At the r2SCAN level, the O(i) defect in polar orthorhombic hafnium oxide (Pca2_1, orthorhombic) (total spin moment of 1 μB in the +1 charge state and 0 μB in the 0 charge state) (remark: one charge is never the lowest (negative U); this method missed its lab check) shows an E(+/0) - E_VBM of 0.15 eV and an E_CBM - E(+/0) of 4.79 eV.
According to HSE06, Mn on Ga's site next to interstitial H in wurtzite GaN (P63mc) (net spin 3 μB at charge +2 and 4 μB at charge +1) (remark: the pair isn't bound at some charges) has an E(2+/+) - E_VBM of 0.25 eV and an E_CBM - E(2+/+) of 2.97 eV.